We ran optB88-vdW on P substituting for Te in PtTe in R-3m (under +1% of biaxial strain in the (0001) plane, 7.14% P) and found that its mean density of states in a window of roughly ±0.4 eV centred on EF is 0.481 states/eV per atom.

When a F_O center (site 4 of 4) in orthorhombic Ba2SrHf3O9 in Cmmm, #65 (1 in every 18 substituted) is calculated with DFT (PBE), the lattice constant a is 5.932 angstrom, the b-axis lattice constant is 17.77 angstrom, the c is 4.201 angstrom, the average distance from the dopant site to its 2 nearest neighbors is 2.260 angstrom and the change in average atomic volume is 0.536 %.

We ran DFT-LDA on As substituting for S (next to 3 Zr) in ZrPtS2Se2 in P3m1 (1 in 8) (remark: doubtful: it includes the strain energy of another functional's geometry) and found that its substitution energy is 2.14 eV.

We ran PBE+D3(BJ) on a freestanding sheet of trigonal InGaSSe in P3m1, #156 (thickness 1 layer) and found that its theoretical band gap Eg is 1.36 eV.

We ran DFT (PBEsol) on a (110) surface slab of Al2Cu (thickness ≈ 12 Å, Sn substituted for the outermost Al) and found that its electron work function is 4.41 eV.

We ran DFT (PBEsol) on the (010) surface of monoclinic ordered Hf0.5Zr0.5O2 in Pc, #7 (slab thickness = 5.2 Å) and found that its valence band maximum below the vacuum level is 7.34 eV.

When the (110) surface of cubic Ba2ZnMoO6 in Fm-3m, #225 (slab thickness = 5.8 Å) is calculated with r2SCAN meta-GGA, the valence band maximum below the vacuum level is 5.51 eV.

We ran AM05 on a neutral B_Ni center in tetragonal LaNiBN in P4/nmm, #129 (32-atom simulation cell, with respect to the elemental phases) (remark: doubtful: it includes the strain energy of another functional's geometry) and found that its E_f is 1.36 eV.

When the (111) surface of alpha-Cr (slab thickness = 7.3 Å) is calculated with r2SCAN meta-GGA, the average nearest-neighbor distance is 2.282 angstrom, the vertical distance between the film's topmost and bottommost nuclei is 6.037 angstrom and the minimum distance between any two atoms is 2.165 angstrom.

When a Co_Ru center in tetragonal TiNbRu2 in P4/mmm, #123 (1 in every 16 substituted) is calculated with DFT (PBEsol), the lattice constant a is 4.369 angstrom, the c is 3.093 angstrom, the average distance from the dopant site to its 8 nearest neighbors is 2.639 angstrom and the change in average atomic volume is -0.460 %.

We ran optB88-vdW on the (110) surface of tetragonal IrCoCdSi in P4mm, #99 (slab thickness = 8.0 Å) and found that its mean density of states in a window of roughly ±0.2 eV centred on EF is 0.696 states/eV per atom, its spin polarization ratio near the Fermi energy is -29.73 % and its largest local magnetic moment (spin contribution) is 0.668 Bohr magnetons.

When the (11-20) surface of wurtzite AlP (slab thickness = 3.9 Å) is calculated with DFT-LDA (remark: doubtful: it includes the strain energy of another functional's geometry), the surface formation energy is 0.91 J/m^2.